Task: estimate the HSE06@PBE result for the (10-10) face of potassium thallium chloride (KTlCl2) in P-3m1 (d_slab = 11.2 Å).
Answer: calculated Eg (direct) 4.593 eV

Q: What does DFT-PBE give for a (100)-cut slab of lithium iron arsenide (LiFeAs) (thickness ≈ 8 Å)?
A: The vacuum work function is 4.1 eV.

Q: What does DFT (LDA) give for an atomically thin sheet of MoSeTe3W in Pm (thickness of 3 layers) (remark: doubtful)?
A: The E_vac − E_CBM is 4.6 eV.

Task: estimate the PBE+D3(BJ) result for a sheet of SnGeSe4 in P2/m (1 layer).
Answer: calculated Eg (direct) 0.386 eV